rutile SnO2 in P42/mnm, N on O's site, charge +3, spin 1, about C1 symmetry, nucleus: Sn with 6 O at 1.96 to 2.30 Å, 3.15 Å from the atom with the most spin | r²SCAN on HSE06 geometries (remark: this charge is never the stable one; the isotropic part lacks core polarization) | a_iso(¹¹⁹Sn): -54.0 MHz | A_dip(¹¹⁹Sn) (A∥ = A_iso + 2A_dip): -7.16 MHz